Simulation summary

formula, symmetry, case, method, remark, result
wurtzite GaN, -, "(S_N + V_Ga) complex, charge +1, spin 3/2, about C3v symmetry, nucleus: Ga with 4 N at 1.93 to 1.94 Å, 1.93 Å from the atom with the most spin, mean of 6 alike", HSE06, the ground state is unsure; the isotropic part lacks core polarization, principal ⁶⁹Ga hyperfine value (smallest in size) -34.3 MHz; principal ⁶⁹Ga hyperfine value (middle in size) -35.1 MHz; principal ⁶⁹Ga hyperfine value (largest in size) -35.5 MHz
[Zr(C4H4O4)(OH)2(H2O)2] in water, -, "distorted octahedral, singlet, ligand bound by 2 carboxyl O; ligand, in any protonation state: succinate", ωB97M-V/SMD//B3LYP-D4 with no outer waters, -, HOMO energy -10.270 eV; LUMO energy (may be a diffuse state) 0.603 eV; continuum solvation energy -194.8 kJ/mol; dipole moment 13.85 D
atomic nickel adsorbed on suspended monolayer 2H-WS2 subjected to 2% equibiaxial tension, -, -, HSE06, a hybrid suits the metal reservoir poorly; not checked against measurements, formation energy when neutral (from fcc Ni) 1.64 eV
rhombohedral LaAlO3, R-3c, "Mg on Al's site next to interstitial H, in its lowest form at each charge", DD-r2SCAN, "rough, as the host's stress is far from linear; not checked against measurements", "relaxation volume (charge 0) 9.7 Å³; slope of the formation energy with tensile biaxial strain in the (001) plane (charge 0) -238 meV/%; slope of the formation energy with tensile strain under uniaxial stress along [100] (charge 0, minimum over orientations) -87 meV/%; slope of the formation energy with tensile strain under uniaxial stress along [100] (charge 0, maximum over orientations) 2 meV/%"